Computed values

Ge_Ga with added H near the a-Al2O3/a-InGa3Zn2O8 interface (2.1 Å into the amorphous InGa3Zn2O8 from interface 1) was studied in r²SCAN (remark: one site in one model; includes a wider rearrangement of the stack; not checked against measurements), where its reaction energy of passivation with H2 as the atomic reservoir, E_F at midgap of amorphous InGa3Zn2O8 (negative if exothermic) equals -1.29 eV.

gaseous V(OH)2Cl3 was studied in ωB97X-D3(BJ), where its net dipole moment equals 0.85 D.

Ga on the Co site (Ga_Co) in fluorite-type CoSi2 was studied in r²SCAN (remark: not checked against measurements), where its isotropic elastic dipole (positive for lattice expansion) equals 11.7 eV.

Within ωB97M-V//ωB97X-D3(BJ), the gas-phase DEA channel Ru(CO)4(PF3) + e⁻ → Ru(CO)4 + PF3⁻ (remark: not checked against measurements) is found to have an E_th (thermochemical, 0 K) of 1.83 eV.

a freestanding (101)-oriented ZrO2 thin film 12 cation layers thick, cut from the ferroelectric orthorhombic Pca2_1 phase (polar axis c, 1×2 cell, with 1 × (O²⁻ added on the positive face and O²⁻ taken off on the negative face) per 74 Å² cell) was studied in r2SCAN+rVV10 (remark: not checked against measurements), where its effective coordination number (ECoN) of cation layer 7 from the positive polar face equals 6.8, its effective coordination number (ECoN) of cation layer 8 from the positive polar face equals 6.7, its effective coordination number (ECoN) of cation layer 9 from the positive polar face equals 6.8, its effective coordination number (ECoN) of cation layer 10 from the positive polar face equals 6.7, its effective coordination number (ECoN) of cation layer 11 from the positive polar face equals 6.2 and its effective coordination number (ECoN) of cation layer 12 from the positive polar face equals 5.0.

the elementary step cyclo[CCH2CH2CHCHCH2CH2CH]* → cyclo[CCH2CH2CHCCH2CH2CH]* + H* on the Ir(111) surface was studied in rev-vdW-DF2 (remark: this method missed its lab check), where its forward activation barrier from the adsorbed reactant equals 0.14 eV.

monoclinic (P21/c) ZrO2 with La on 6.25% of the cation sites and Ta on 6.25% of the cation sites (stress-free, one quasi-random Zr28La2Ta2O64 cell) was studied in r2SCAN+rVV10, where its unit-cell angle β equals 98.7 deg and its cell volume normalised by the number of cation sites equals 35.51 Å^3.

polar orthorhombic ZrO2 (space group 29) with cation-site Mg at 3.12% and compensating O vacancies on 1.56% of the O sublattice ((111) film at +1% biaxial strain, one quasi-random Zr31MgO63 cell, uniform polarization reversal with oxygen crossing the cation planes, through Pbcm) was studied in HSE06 on r2SCAN+rVV10 geometries (remark: not checked against measurements), where its polarisation switching barrier equals 161.8 meV per formula unit.